DFT results

compound	case	theory	remark	activation barrier (from the adsorbed state) [eV]	transition-state energy (relative to the separated reactants) [eV]	reverse barrier [eV]	overall barrier (largest rise from any state to a later one) [eV]
Si(001)-(2×1)-Cl surface with the in-plane lattice strained +3.0% from its unstrained value	reaction SiCl2(g) + Cl* → SiCl3* (insertion in a surface bond) at a surface Si atom, 2.51 nm² supercell	ωB97M-V//r2SCAN+rVV10	not checked against measurements	0.46	0.15	1.82	0.46
(0001)-oriented α-quartz (SiO2) with surface fluorine at an areal density of 9.7 atoms/nm²	etch step (*O)2SiF2 + CH3F(g) → (*O)SiF3 + *OCH3 (CH3F breaking the Si-O back bond), cell area 1.44 nm²	rev-vdW-DF2//r2SCAN+rVV10	r2SCAN+rVV10 missed its lab check on barriers	2.64	2.46	1.95	2.64